formula & space group & case & method & result \\
\hline
silver indium sulfide & Pmn2$_1$ & Te$_{S}$ center (next to 1 Ag and 3 In), 1-in-16 replacement & DFT-PBEsol & DOS within ~0.4 eV of E$_F$ 0.074 states/eV per atom \\
Ta2Nb10Sn3As & Pmmm & Ga substituting for Sn (next to 12 Nb), 1 in 6 & DFT (r2SCAN) & DOS within ~0.4 eV of E$_F$ 0.966 states/eV per atom \\
permingeatite (Cu$_3$SbSe$_4$) & - & Mn$_{Sb}$ center, 1-in-4 replacement & DFT-PBEsol & DOS within ~0.4 eV of E$_F$ 0.445 states/eV per atom; spin polarization ratio near the Fermi energy 7.60 %; total spin moment m$_s$ of the cell 2.894 μ_B; largest atomic spin magnetic moment 3.311 μ_B \\
HfNiGe & Pnma & - & HSE12s & DOS within ~0.4 eV of E$_F$ 0.200 states/eV per atom \\
Mo$_6$C$_5$ & C2/m & - & DFT (r2SCAN) & DOS within ~0.4 eV of E$_F$ 0.577 states/eV per atom \\
Zr2C & P-3m1 & - & DFT (LDA) & DOS within ~0.4 eV of E$_F$ 0.845 states/eV per atom \\
TiNb$_2$Si$_2$ & P4/mbm & Al$_{Si}$ center, 1-in-12 replacement & hybrid DFT (HSE06) & DOS within ~0.4 eV of E$_F$ 0.219 states/eV per atom \\
WAl$_{12}$ & Im-3 & Cd$_{Al}$ center, 1-in-24 replacement & hybrid DFT (HSE06) & DOS within ~0.4 eV of E$_F$ 0.305 states/eV per atom \\
Sr$_4$Ru$_2$CoNiSi$_4$ & I-42m & - & WC & DOS within ~0.4 eV of E$_F$ 0.584 states/eV per atom \\
Ba2Pd6SiAs & R-3m & neutral Pd vacancy, 30-atom cell & hybrid DFT (HSE06) & DOS within ~0.4 eV of E$_F$ 0.307 states/eV per atom \\
IrCuAl$_2$ & Cmme & Cd$_{Al}$ center (12-fold site), 1-in-24 replacement & hybrid DFT (HSE06) & DOS within ~0.4 eV of E$_F$ 0.040 states/eV per atom \\
WMoSi$_3$C$_5$ & R3m & B$_{C}$ center (next to 1 Mo and 3 Si), 1-in-20 replacement & hybrid DFT (HSE06) & DOS within ~0.4 eV of E$_F$ 0.252 states/eV per atom \\